| Crystal | Symmetry | Case | Method | Remark | Result | measured |
|---|---|---|---|---|---|---|
| rhombohedral KLiNb2O6 | R3 | - | DFT-r2SCAN | - | energy of formation -2.8 eV per atom | - |
| tetragonal IrCo2Ni2Al5 (110) | P4mm | 6.1 Å film | r2SCAN+rVV10 | - | work function 5.0 eV | - |
| trigonal MgZn5S5Te | P3m1 | neutral zinc-site vacancy (VZn) (site 2 of 5), 48-atom cell, from the pure elements | DFT (LDA) | doubtful: it includes the strain energy of another functional's geometry | defect formation energy 3.0 eV | - |
| 4H-Ag | P63/mmc | (10-11) surface, 9.0 Å film | MS-PBEl | doubtful: it includes the strain energy of another functional's geometry | surface energy 0.9 J/m² | Ag (Fm-3m): mean surface energy 1.14 J/m² |
| IrTe5 | C2/m | - | PET-OMat-S (machine-learned potential) | - | lowest optical phonon at the zone centre (negative if imaginary) 53.18 cm⁻¹ | - |
| orthorhombic BaMgSi | Pnma | neutral magnesium antisite on the barium site (MgBa), 24-atom cell, from the pure elements | DFT-r2SCAN | - | defect formation energy 1.4 eV | - |
| Cu3InP2O8 | C2/m | - | DFT-PBEsol | - | volume 11 Å³ per atom | - |
| hexagonal Os2B3 (10-10) | P63/mmc | 5.1 Å film | DFT-r2SCAN | - | surface energy 2.8 J/m² | - |